Calculated properties

amorphous ternary oxide containing indium and zinc in a mole ratio of 5 to 1, Zn atom (neighbours O at 2.02, 2.03, 2.05, 2.08 and 2.12 Å; nearest metal Zn at 2.92 Å; 3.69 Å from the defect) at interstitial H (charge +1; as a hydroxyl; nearest metals In at 2.7 Å, Zn at 2.7 Å, In at 2.8 Å, In at 2.9 Å and In at 3.2 Å); LAK ΔSCF on r²SCAN geometries (remark: not checked against measurements; a learned potential made the glass; includes a lasting rearrangement of the glass; without the cell's charged background, about 0.2 eV higher per unit of positive charge); core-level Zn 2p binding-energy shift (relative to its element's mean in the defect-free film) -0.37 eV
amorphous In-Ga-Zn oxide (In:Ga:Zn = 1:3:6), Zn atom (neighbours O at 1.96, 1.98 and 2.05 Å; H at 1.58 Å; nearest metal Zn at 2.87 Å; 1.58 Å from the defect) at interstitial H (charge -1; as H on metal; nearest metals Zn at 1.6 Å, In at 2.2 Å, Zn at 2.6 Å, Ga at 2.7 Å and Ga at 3.1 Å); r²SCAN ΔSCF (remark: not checked against measurements; a learned potential made the glass; usually not the lowest form at this charge; includes a lasting rearrangement of the glass; without the cell's charged background, about 0.2 eV higher per unit of positive charge); core-level Zn 2p binding-energy shift (relative to its element's mean in the defect-free film) 0.05 eV